DFT results

With DFT-r2SCAN, we obtain for a two-dimensional crystal of SnGeS2Se2 (No. 6) (1 layer) a theoretical Eg of 0.6 eV.
With DFT (LDA), we obtain for SiGeO4 (No. 4) a theoretical Eg of 4.3 eV.
Calculations on CuAl6 (No. 12) with DFT (LDA) yield a D(E) averaged from about 0.2 eV below to about 0.2 eV above EF of 0.380 states/eV per atom.
Calculations on a neutral C interstitial in R8 Ge (R-3) (32-atom cell, from the pure elements) with PET-OMat-S (machine-learned potential) yield an E_form of 2.9 eV.